First-principles data

We ran r2SCAN + spin-orbit coupling on holes in YBiSn2O7 (Imma) and found that its Seebeck coefficient S at T = 300 K and doping concentration 1e+18 cm⁻³ is 540 μV K⁻¹, its Seebeck coefficient S at T = 300 K and doping concentration 1e+19 cm⁻³ is 344 μV K⁻¹, its Seebeck coefficient S at T = 300 K and doping concentration 1e+20 cm⁻³ is 162 μV K⁻¹ and its Seebeck coefficient S at T = 300 K and doping concentration 1e+21 cm⁻³ is 54 μV K⁻¹.
We ran r2SCAN on ScNbCo2Bi2 (Pmn21) and found that its constant-volume specific heat capacity at 298 K is 0.208 J/(g K).
When AuSbTe (C2/c) is calculated with r2SCAN+rVV10, the mean Au on-site force constant is 110 N/m, the mean Sb on-site force constant is 111 N/m and the mean Te on-site force constant is 102 N/m.
We ran r2SCAN + spin-orbit coupling on holes in InTeSe3 (P21/m) (remark: The undoped crystal's own electrons and holes change the coefficient by 10 μV/K or more up to 10²¹ per cm³ at 300 K, up to 10²¹ at 600 K and up to 10²¹ at 900 K, and the second set's often at heavier doping and lower temperature too. Those values hang on the overlap, and on giving electrons and holes the same relaxation time. r2SCAN can close a real gap. HSE06 gives these bands no gap) and found that its Seebeck coefficient S at T = 900 K and doping concentration 1e+18 cm⁻³ is 18 μV K⁻¹, its Seebeck coefficient S at T = 900 K and doping concentration 1e+19 cm⁻³ is 19 μV K⁻¹, its Seebeck coefficient S at T = 900 K and doping concentration 1e+20 cm⁻³ is 22 μV K⁻¹ and its Seebeck coefficient S at T = 900 K and doping concentration 1e+21 cm⁻³ is 41 μV K⁻¹.
We ran r2SCAN + spin-orbit coupling on Te3Se4 (C2/m) (remark: The undoped crystal's own electrons and holes change the coefficient by 10 μV/K or more up to 10²¹ per cm³ at 300 K, up to 10²¹ at 600 K and up to 10²¹ at 900 K, and the second set's often at heavier doping and lower temperature too. Those values, of which some even have their sign reversed, hang on the overlap, and on giving electrons and holes the same relaxation time. r2SCAN can close a real gap. HSE06 gives these bands no gap) and found that its intrinsic carrier concentration n_i at T = 300 K is 1e+21 cm^-3, its intrinsic carrier concentration n_i at T = 600 K is 1.1e+21 cm^-3 and its intrinsic carrier concentration n_i at T = 900 K is 1.1e+21 cm^-3.
When ZnInGaTe4 (I-4) (at 600 K) is calculated with r2SCAN+rVV10, the single-grain lattice thermal conductivity κ_l (a axis, 100 nm grain) is 1.2 W/(m·K), the grain-interior phonon thermal conductivity parallel to b at 100 nm grain size is 1.2 W/(m·K) and the phonon thermal conductivity in the c direction inside one 100 nm grain is 1.5 W/(m·K).
When Ca2MgFe(CO3)4 (P-1) is calculated with r2SCAN+U and HSE06, the highest infrared-active longitudinal optical mode frequency is 1582 cm^-1.
We ran r2SCAN on Na3MoO3N (Pmn21) and found that its computed minimum direct band gap is 4.21 eV.